Calculated properties

[HSE06] F₈PdPt (Imm2) (remark: doubtful: the cell and its end members may not have kept one structure): enthalpy of mixing ΔH_mix from the I41md end members PdF₄ and PtF₄ = -3.079 meV atom⁻¹